compound  symmetry  system  theory  calculated band gap [eV]
NaYO2  P63/mmc  +2% uniaxial strain along [11-20]  TM  3.74